Calculated properties

4H-SiC (P63mc) doped with cadmium to 3.0×10²¹ cm⁻³ (6.25% of the carbon sites), ordered neutral h-site dopants, 4 Si neighbors, undoped-host lattice (r2SCAN), site sym. 3m, w/o SOC
functional: HSE06 on r2SCAN geometries
remark: not checked against measurements; the structure may be peculiar to so small a cell; another form is close in energy, and other methods may prefer it
unfolded valence-band group velocity relative to the undoped host at the one-hole-per-dopant Fermi level: 0.73
retained unfolding weight (valence band, at the level for 1 hole per dopant): 64 %
share of the band on Cd in the valence band at the level that one hole per dopant would reach: 0.3 %
pristine-crystal projected weight of the VB on the substituted atom at the level one hole per dopant would reach: 4.6 %